| crystal | symmetry | system | theory | remark | net spin magnetic moment per cell [Bohr magnetons] | largest on-site spin moment [Bohr magnetons] |
|---|---|---|---|---|---|---|
| tetragonal Sr2MgWO6 | - | neutral tungsten-on-magnesium antisite, 40-site supercell | r2SCAN+D3(BJ)-ATM | doubtful | 2 | 0.669 |
| beta-BiI | C2/m | tellurium at the iodine position (site 2 of 2), 1 of 12 replaced | DFT-LDA | doubtful: the moment doesn't fit the electron count, so bands are partly filled on this k-mesh | 0.513 | 0.275 |
| cubic GaAl3N4 | P-43m | silicon at the nitrogen position, 1 of 16 replaced | rSCAN | - | 1 | 0.207 |
| B4SbP3 | P-43m | neutral P vacancy, 32-atom cell | PBE+D3 | - | 0.917 | 0.074 |
| GeSiO4 | Cmmm | neutral Ge vacancy, under +2% of biaxial strain in the (001) plane ({001} on the underlying tetragonal axes), 24-atom cell | PBEsol+D3 | doubtful: the moment doesn't fit the electron count, so bands are partly filled on this k-mesh | 3.167 | 0.569 |
| hexagonal InS | P-6m2 | neutral indium vacancy (site 2 of 2), (0001)-oriented, in-plane biaxial strain of +3%, supercell size 32 atoms | PBE+D3 | doubtful: the moment doesn't fit the electron count, so bands are partly filled on this k-mesh | 0.591 | 0.053 |
| orthorhombic InAlGaN3 | Pmm2 | neutral indium vacancy (site 2 of 2), 24-site supercell | GGA-PBE | - | 3 | 0.468 |
| O3-type NaCrS2 | - | neutral chromium vacancy, 28-site supercell | r2SCAN meta-GGA | - | 15 | 2.933 |